## WMnSrBaO₆ (F4̄3m, cubic)
PBEsol+U results
remark: doubtful: it includes the strain energy of another functional's geometry
enthalpy of mixing ΔH_mix from the Fm3̄m end members Ba₂MnWO₆ and Sr₂MnWO₆: 4.747 meV atom⁻¹